{"compound": "MoSe2", "system": "sheet, +2% uniaxial strain in its plane, at right angles to a shortest lattice vector", "method": "PBE", "strain energy [meV/atom]": 3.908, "σ2D (uniaxial, tensile positive) [N/m]": 1.918}
{"compound": "ordered ZnS0.8Te0.2", "space_group": "I-4m2", "system": "-4.5% isotropic strain within the (001) plane", "method": "LDA", "strain energy [meV/atom]": 27.32, "average in-plane normal stress (+ tensile, − compressive) [GPa]": -4.931}
{"compound": "Mg4PbSiO8", "space_group": "F-43m", "system": "+1% isotropic strain within the (111) plane", "method": "PBEsol", "strain energy [meV/atom]": 1.669, "average in-plane normal stress (+ tensile, − compressive) [GPa]": 2.728}
{"compound": "FeCoB", "space_group": "Ima2", "system": "-2% isotropic strain within the (001) plane", "method": "PET-OMat-S (machine-learned potential)", "strain energy [meV/atom]": 9.755, "average in-plane normal stress (+ tensile, − compressive) [GPa]": -8.811}
{"compound": "WGeSi", "space_group": "Amm2", "system": "under uniaxial strain of +2% in the [010] direction", "method": "SevenNet-l3i5 (machine-learned potential)", "strain energy [meV/atom]": 5.231, "uniaxial normal stress (compression negative) [GPa]": 5.704}
{"compound": "ordered Sn0.25Si0.25Ge0.5", "space_group": "Pmm2", "system": "-1% isotropic strain within the (010) plane", "method": "PBEsol", "strain energy [meV/atom]": 2.352, "average in-plane normal stress (+ tensile, − compressive) [GPa]": -1.413}
{"compound": "A7 Sb", "system": "+1% uniaxial deformation along [11-20], cell otherwise fixed", "method": "MS2", "strain energy [meV/atom]": 0.908, "uniaxial normal stress (compression negative) [GPa]": 0.971}
{"compound": "wurtzite InSb", "system": "under biaxial strain of +1% in the (11-20) plane, other dimensions fixed", "method": "PBE", "strain energy [meV/atom]": 1.914, "average in-plane normal stress (+ tensile, − compressive) [GPa]": 0.831}
{"compound": "CsKY2Cd2N4", "space_group": "I-42m", "system": "+1.6% isotropic strain within the (001) plane", "method": "PBEsol", "strain energy [meV/atom]": 5.218, "average in-plane normal stress (+ tensile, − compressive) [GPa]": 2.268}
{"compound": "LiBr", "space_group": "P6_3/mmc", "system": "-2% isotropic strain within the (10-10) plane", "method": "PET-OMAD-S+D3(BJ) (machine-learned potential)", "strain energy [meV/atom]": 3.194, "average in-plane normal stress (+ tensile, − compressive) [GPa]": -1.460}
{"compound": "wurtzite AlSb", "system": "under biaxial strain of +2% in the (10-10) plane, other dimensions fixed", "method": "PBEsol", "strain energy [meV/atom]": 8.507, "average in-plane normal stress (+ tensile, − compressive) [GPa]": 2.408}
{"compound": "Cd4Hg4S7Se", "space_group": "Pm", "system": "-0.5% biaxial strain in the (001) plane", "method": "PBEsol", "strain energy [meV/atom]": 0.310, "average in-plane normal stress (+ tensile, − compressive) [GPa]": -0.366}
{"compound": "KNbO3", "space_group": "Pm-3m", "system": "-2.25% biaxial strain in the (110) plane", "method": "PBE", "strain energy [meV/atom]": 16.43, "average in-plane normal stress (+ tensile, − compressive) [GPa]": -8.818}
{"compound": "orthorhombic NiGe", "space_group": "Pnma", "system": "-0.8% isotropic strain within the (010) plane", "method": "PBE", "remark": "doubtful", "strain energy [meV/atom]": 1.033}
{"compound": "Hf2TiGeO8", "space_group": "Cm", "system": "under biaxial strain of +1% in the (001) plane, other dimensions fixed", "method": "PBEsol", "strain energy [meV/atom]": 2.900, "average in-plane normal stress (+ tensile, − compressive) [GPa]": 3.795}
{"compound": "W5Mo2", "space_group": "Fmmm", "system": "under biaxial strain of +2.25% in the (100) plane, other dimensions fixed", "method": "SevenNet-0 (machine-learned potential)", "strain energy [meV/atom]": 29.77, "average in-plane normal stress (+ tensile, − compressive) [GPa]": 12.29}